InGaAsI in P-6m2; LDA (remark: doubtful: it relaxed to a cell whose proportions differ from the given one's by over 8%); energy of formation: -0.23 eV/atom
TiSnTe4 in P2/m; rSCAN (remark: doubtful: it includes the strain energy of another functional's geometry); energy of formation: -0.43 eV/atom